Calculated properties

rev-vdW-DF2 gives niobium trisulphide-I [P-1] (-1.6% biaxial strain in the (001) plane) an energy relative to the unstrained cell of 5.625 meV/atom and a mean in-plane stress, positive in tension of -2.820 GPa. PBEsol predicts that LiLa2NbO6 [P21/c] (-0.5% uniaxial strain along [001]) has an energy relative to the unstrained cell of 0.164 meV/atom and a uniaxial stress, positive in tension of -0.722 GPa. PBEsol gives Sn3Si6C [Imm2] (-0.5% biaxial strain in the (001) plane) an energy relative to the unstrained cell of 0.487 meV/atom and a mean in-plane stress, positive in tension of -0.664 GPa. PBEsol predicts that CaZrSeO6 [P312] (+1.6% biaxial strain in the (11-20) plane, other dimensions held) has an energy relative to the unstrained cell of 3.840 meV/atom and a mean in-plane stress, positive in tension of 3.344 GPa.